Crystal  Space group  Theory  Electronic permittivity  Ionic permittivity  Refractive index  Birefringence  Reflectance below the gap  Electronic polarisability [Å³ per formula unit]
CaAl2O7B2  No. 167  r²SCAN  2.40  3.15  1.55  0.071  0.046  11.9